DFT results

[DFT-r2SCAN] In3Al2As5 [R3m], (11-20) facet, film thickness 6.3 Å: surface formation energy = 0.68 J m⁻²
[MACE-MPA-0 (machine-learned potential)] HgZnSSe [P3m1], (11-20) facet, film thickness 4.1 Å: surface formation energy = 0.15 J m⁻²
[EAM (force field)] CoCu2 [C2/m], (110) surface, 9.4 Å film: surface formation energy = 1.98 J m⁻²
[DFT-r2SCAN] AlBiO3 [R-3], (11-20) facet, film thickness 10.1 Å: surface formation energy = 0.86 J m⁻²
[DFT-r2SCAN] Sc2InN3 [P-3m1], (10-10) facet, film thickness 8.4 Å: surface formation energy = 3.04 J m⁻²
[DFT (LDA)] anti-CdI2-type dititanium oxide [P-3m1], (10-10) facet, film thickness 15.5 Å (remark: doubtful: it includes the strain energy of another functional's geometry): surface formation energy = 3.02 J m⁻²
[DFT (LDA)] KCaCO3F [P-6m2], (11-20) surface, 10.3 Å film (remark: doubtful: it includes the strain energy of another functional's geometry): surface formation energy = 0.54 J m⁻²
[MACE-MPA-0 (machine-learned potential)] lautite (CuAsS) [Pnma], (100) surface, 16.8 Å film: surface formation energy = 0.35 J m⁻²